orthorhombic silicon carbodiimide nitride (space group Aea2, #41), zinc-for-carbon substitution by DD-RSH-CAM → transition level above valence band (-1/-2) 4.17 eV, transition level below conduction band (-1/-2) 3.29 eV